First-principles data

Crystal & Symmetry & Method & DD-r2SCANH minimum direct gap minus fundamental gap [eV] \\
\hline
TlBiO₂ & P2₁/m & DD-r2SCANH with spin-orbit coupling & 0.76 \\
K₂NaAlP₂ & Ibam & DD-r2SCANH & 0.29 \\
BaTa₂O₃(AsO₄)₂ & R32 & DD-r2SCANH with spin-orbit coupling & 0.03 \\
Li₂CaO₂ & P3̄m1 & DD-r2SCANH & 0.24 \\
rubidium hexafluoroplatinate(IV) (Rb₂PtF₆) & P3̄m1 & DD-r2SCANH with spin-orbit coupling & 0.00 \\
cesium stannate (Cs₂SnO₃) & Cmcm & DD-r2SCANH with spin-orbit coupling & 0.00 \\
sodium bismuth fluoride (NaBiF₄) & P4/mmm & DD-r2SCANH with spin-orbit coupling & 1.37 \\
Na2SrMgV2O8 & P-3m1 & DD-r2SCANH with spin-orbit coupling & 0.07 \\
kieserite (MgSO₄·H₂O) & - & DD-r2SCANH & 0.00 \\
CsGaS₂-mC16 & - & DD-r2SCANH with spin-orbit coupling & 0.02 \\
sodium molybdate (Na₂MoO₄) & I4̄2d & DD-r2SCANH with spin-orbit coupling & 0.00 \\
silicon pyrophosphate (SiP₂O₇) & P6₃/m & DD-r2SCANH & 0.00 \\
α-NaFeO2-type SrHfN₂ & R3̄m & DD-r2SCANH with spin-orbit coupling & 0.62 \\
Ag2Si2O5 & Ccc2 & DD-r2SCANH with spin-orbit coupling & 0.46 \\
lithium hexafluoroaurate (LiAuF₆) & R3̄ & DD-r2SCANH with spin-orbit coupling & 0.00 \\
cubic perovskite cesium magnesium chloride & - & DD-r2SCANH with spin-orbit coupling & 0.17 \\